Within DFT (r2SCAN), LiTaO3 (space group R3c) (LiNbO3-type, uniaxial compression along [10-10], other stress components relaxed) is found to have a true compressive stress at 12% compression of 31.2 GPa, a true compressive stress at 14% compression of 37.2 GPa and a true compressive stress at 16% compression of 43.5 GPa. LiNbO3 (space group R3c) (LiNbO3-type, uniaxial compression along [0001], other stress components relaxed) was studied in DFT (PBEsol), where its true compressive stress at 0.8% compression equals 1.58 GPa, its true compressive stress at 2% compression equals 3.97 GPa, its true compressive stress at 4% compression equals 7.99 GPa, its true compressive stress at 6% compression equals 12.0 GPa, its true compressive stress at 8% compression equals 16.0 GPa and its true compressive stress at 10% compression equals 20.0 GPa. Within DFT (PBEsol), GaN (space group P6_3mc) (hexagonal wurtzite, compressive loading parallel to [0001], cell otherwise free to deform) is found to have a true compressive stress at 0.8% compression of 2.78 GPa, a true compressive stress at 2% compression of 6.90 GPa, a true compressive stress at 4% compression of 13.6 GPa, a true compressive stress at 6% compression of 19.6 GPa, a true compressive stress at 8% compression of 25.0 GPa and a true compressive stress at 10% compression of 29.1 GPa. RuAl (space group Pm-3m) (under [100] uniaxial compressive stress) was studied in DFT (PBEsol) (remark: past the first instability in r2SCAN), where its true compressive stress at 28% compression equals 148.4 GPa and its true compressive stress at 30% compression equals 173.3 GPa. Rh (space group Fm-3m) (under [100] uniaxial compressive stress) was studied in DFT (r2SCAN) (remark: past the first instability in r2SCAN), where its true compressive stress at 12% compression equals 31.5 GPa, its true compressive stress at 13% compression equals 31.5 GPa and its true compressive stress at 14% compression equals 30.2 GPa. Within DFT (r2SCAN), Si3N4 (space group P63/m) (β-Si3N4-type structure, in compression along [2-1-10], other stresses relaxed) (remark: the structure may change to another form before the highest stress) is found to have a true compressive stress at 25.5% compression of 54.8 GPa. Within DFT (PBEsol), HfO2 (space group P2_1/c) (baddeleyite, a < b < c, β = 100°, compressive load ∥ [010], other σij = 0) is found to have a true compressive stress at 0.8% compression of 2.12 GPa, a true compressive stress at 2% compression of 4.99 GPa, a true compressive stress at 4% compression of 9.71 GPa, a true compressive stress at 6% compression of 15.0 GPa and a true compressive stress at 8% compression of 21.0 GPa. SiC (space group P63mc) (4H polytype, in compression along [10-10], other stresses relaxed) was studied in DFT (PBEsol), where its true compressive stress at 12% compression equals 56.4 GPa, its true compressive stress at 14% compression equals 62.0 GPa, its true compressive stress at 16% compression equals 64.1 GPa, its true compressive stress at 18% compression equals 63.2 GPa and its true compressive stress at 20% compression equals 54.2 GPa. Within RPBE, C (space group Fd-3m) (under [111] uniaxial compressive stress) is found to have a true compressive stress at 12% compression of 188.0 GPa, a true compressive stress at 14% compression of 228.9 GPa, a true compressive stress at 16% compression of 272.3 GPa, a true compressive stress at 18% compression of 317.9 GPa, a true compressive stress at 20% compression of 365.1 GPa and a true compressive stress at 22% compression of 412.6 GPa. Ru (space group P63/mmc) (in compression along [2-1-10], other stresses relaxed) was studied in DFT (PBEsol), where its true compressive stress at 0.8% compression equals 4.39 GPa, its true compressive stress at 2% compression equals 11.7 GPa, its true compressive stress at 4% compression equals 25.6 GPa, its true compressive stress at 6% compression equals 41.7 GPa, its true compressive stress at 8% compression equals 60.0 GPa and its true compressive stress at 10% compression equals 80.2 GPa. NiAl (space group Pm-3m) (under [111] uniaxial compressive stress) was studied in DFT (PBEsol), where its true compressive stress at 0.8% compression equals 2.49 GPa, its true compressive stress at 2% compression equals 6.65 GPa, its true compressive stress at 4% compression equals 14.8 GPa, its true compressive stress at 6% compression equals 24.5 GPa, its true compressive stress at 8% compression equals 36.1 GPa and its true compressive stress at 10% compression equals 49.8 GPa. Within DFT (PBEsol), WSi2 (space group I4/mmm) (C11b-type structure, compressive loading in the [110] direction, uniaxial stress state) is found to have a true compressive stress at 0.8% compression of 3.91 GPa, a true compressive stress at 2% compression of 10.1 GPa, a true compressive stress at 4% compression of 21.4 GPa, a true compressive stress at 6% compression of 33.7 GPa, a true compressive stress at 8% compression of 46.8 GPa and a true compressive stress at 10% compression of 60.5 GPa. AlN (space group P6_3mc) (hexagonal wurtzite, compressive loading parallel to [2-1-10], cell otherwise free to deform) was studied in DFT (r2SCAN) (remark: past the first instability in r2SCAN), where its true compressive stress at 28% compression equals 254.9 GPa, its true compressive stress at 29% compression equals 262.6 GPa, its true compressive stress at 29.5% compression equals 255.6 GPa and its true compressive stress at 30% compression equals 242.1 GPa. TiN (space group Fm-3m) (under [110] uniaxial compressive stress) was studied in DFT (r2SCAN) (remark: past the first instability in r2SCAN), where its true compressive stress at 20% compression equals 127.4 GPa, its true compressive stress at 22% compression equals 135.2 GPa, its true compressive stress at 23% compression equals 136.6 GPa, its true compressive stress at 23.5% compression equals 137.4 GPa, its true compressive stress at 24% compression equals 136.8 GPa and its true compressive stress at 25.1% compression equals 139.8 GPa. Al (space group Fm-3m) (under [110] uniaxial compressive stress) was studied in DFT (r2SCAN), where its true compressive stress at 0.8% compression equals 0.98 GPa, its true compressive stress at 2% compression equals 2.62 GPa, its true compressive stress at 4% compression equals 5.83 GPa, its true compressive stress at 6% compression equals 10.0 GPa, its true compressive stress at 8% compression equals 15.4 GPa and its true compressive stress at 10% compression equals 21.9 GPa. Mo (space group Im-3m) (under [111] uniaxial compressive stress) was studied in DFT (PBEsol) (remark: past the first instability in r2SCAN), where its true compressive stress at 24% compression equals 214.7 GPa, its true compressive stress at 26% compression equals 261.9 GPa, its true compressive stress at 28% compression equals 317.3 GPa and its true compressive stress at 30% compression equals 385.2 GPa. Within RPBE, Ge (space group Fd-3m) (under [110] uniaxial compressive stress) is found to have a true compressive stress at 0.8% compression of 0.85 GPa, a true compressive stress at 2% compression of 2.20 GPa, a true compressive stress at 4% compression of 4.70 GPa, a true compressive stress at 6% compression of 7.46 GPa, a true compressive stress at 8% compression of 10.3 GPa and a true compressive stress at 10% compression of 12.9 GPa. InP (space group F-43m) (under [111] uniaxial compressive stress) was studied in DFT (PBEsol), where its true compressive stress at 12% compression equals 11.5 GPa, its true compressive stress at 14% compression equals 12.9 GPa, its true compressive stress at 16% compression equals 14.0 GPa, its true compressive stress at 18% compression equals 15.1 GPa, its true compressive stress at 20% compression equals 15.4 GPa and its true compressive stress at 21.1% compression equals 15.4 GPa. Within DFT (PBEsol), CoSi2 (space group Fm-3m) (fluorite-type structure, in compression along [110], other stresses relaxed) is found to have a true compressive stress at 0.8% compression of 1.62 GPa, a true compressive stress at 2% compression of 3.69 GPa and a true compressive stress at 4% compression of 6.25 GPa. MoSi2 (space group I4/mmm) (C11b-type structure, compressive loading in the [110] direction, uniaxial stress state) was studied in DFT (PBEsol), where its true compressive stress at 0.8% compression equals 3.66 GPa, its true compressive stress at 2% compression equals 9.50 GPa, its true compressive stress at 4% compression equals 20.1 GPa, its true compressive stress at 6% compression equals 31.7 GPa, its true compressive stress at 8% compression equals 44.1 GPa and its true compressive stress at 10% compression equals 57.0 GPa. Within RPBE, Al2O3 (space group R-3c) (corundum structure, uniaxial compression along [10-10], all other stress components relaxed) is found to have a true compressive stress at 12% compression of 59.3 GPa, a true compressive stress at 14% compression of 72.4 GPa, a true compressive stress at 16% compression of 86.8 GPa and a true compressive stress at 18% compression of 102.3 GPa. TiSi2 (space group Fddd) (C54 structure, axes b < a < c, in compression along [001], other stresses relaxed) was studied in DFT (PBEsol), where its true compressive stress at 0.8% compression equals 3.47 GPa, its true compressive stress at 2% compression equals 8.96 GPa, its true compressive stress at 4% compression equals 18.8 GPa, its true compressive stress at 6% compression equals 29.4 GPa, its true compressive stress at 8% compression equals 40.7 GPa and its true compressive stress at 10% compression equals 52.8 GPa. Within RPBE, GaAs (space group F-43m) (in compression along [110], other stresses relaxed) is found to have a true compressive stress at 12% compression of 15.7 GPa and a true compressive stress at 14% compression of 18.3 GPa. Within DFT (r2SCAN), Co (space group P6_3/mmc) (under [0001] uniaxial compressive stress) is found to have a true compressive stress at 12% compression of 44.2 GPa, a true compressive stress at 14% compression of 45.9 GPa, a true compressive stress at 15% compression of 45.0 GPa and a true compressive stress at 16% compression of 41.8 GPa.